Computed values

AsGaIn≡As• near Al2O3 on As-terminated In0.5Ga0.5As(001), 1.4 Å into the In0.5Ga0.5As from interface 2, the lower As-terminated (001) face of In0.5Ga0.5As against Al2O3, total charge 0, reaction: As• + NH3 → As-NH2 + H by LC-ωPBE (remark: one path at one site in one model; the bonds that change differ from those named; the released atom ends up bonded, not free; not checked against measurements) => activation energy of the forward reaction 0.94 eV
4H-silicon carbide [P63mc, hexagonal], interstitial cobalt (Co_i), net magnetization 1 μB (q = 0), 0 μB (q = -1) by r²SCAN + one-dimensional multiphonon theory with HSE06 coupling (remark: one charge is never the lowest (negative U); other routes probably dominate; such values missed their lab check badly, and real capture can be far faster) => electron-capture cross section of the 0 charge state at 300 K, direct multiphonon process 1.6e-19 cm²
amorphous In-Ga-Zn oxide (In:Ga:Zn = 1:1:2), O atom (bonded to 3 In and 1 Zn; 3.25 Å from the defect) at interstitial H (charge -1; as H on metal; nearest metals Zn at 1.7 Å, In at 1.9 Å, Zn at 2.7 Å, Ga at 2.9 Å and Zn at 3.4 Å) by r²SCAN (remark: not checked against measurements; a learned potential made the glass; usually not the lowest form at this charge; includes a lasting rearrangement of the glass; without the cell's charged background, about 0.2 eV higher per unit of positive charge; with the core hole its sign may differ) => initial-state contribution to the O 1s binding energy shift from the average over O atoms in the defect-free film -0.04 eV, initial-state chemical shift of the O 1s XPS binding energy from the same atom's defect-free value -0.29 eV
reaction Nb(SH)(g) → Nb(g) + SH(g) by CCSD(T)//ωB97X-D3(BJ) (remark: not checked against measurements) => bond dissociation energy at 0 K 3.57 eV
germanium (100)-(2×1) surface with one OH group and one hydrogen atom per dimer and the groups lined up on one side of the row, band of the umbrella of CH3 bonded to N (3 modes per cell) at the reacting site after the step O-H* + Hf(NEtMe)4 → O-Hf(NEtMe)3* + HNEtMe, lateral cell size 1.3 nm² by r²SCAN+rVV10 (remark: the product may have lower forms) => intensity-weighted mean harmonic frequency 1440 cm^-1
Ru [Fm-3m], interstitial F at the intrinsic stacking fault on (111) by r²SCAN (VASP) => Bader charge of F at the lowest-energy site in the fault -0.7 e, d_min(F–Ru) at the minimum-energy site in the fault 1.987 Å, Bader charge on F in the bulk-like region far from the fault -0.6 e, d_min(F–Ru) far from the fault 1.989 Å, relaxation volume far from the fault 13.7 Å^3
anatase polymorph of TiO2, monodomain I41/amd phase under -1% (001) epitaxial strain, ideal anatase axes chosen so that a ≤ b, 0 K, lattice vectors fixed by GGA-PBEsol (remark: the same calculation in r2SCAN+rVV10 missed its lab check) => effective dielectric constant perpendicular to the film plane over a ±1 MV/cm field range 29.5, out-of-plane ΔP at 1 MV/cm 2.52 μC/cm², energy-storage density W at 1 MV/cm normal to the film 1.25 J/cm³
the reaction CH2CH* → CH2C* + H* on W(110) by harmonic transition-state theory on RPBE//rev-vdW-DF2 => log₁₀ of the forward rate constant kf (s⁻¹) at 200 °C 7.3, log₁₀ of the forward rate constant kf (s⁻¹) at 300 °C 8.4, log₁₀ of the forward rate constant kf (s⁻¹) at 400 °C 9.2, log10 of the reverse rate constant in s⁻¹ at 300 °C, per site at unit coverages 5.7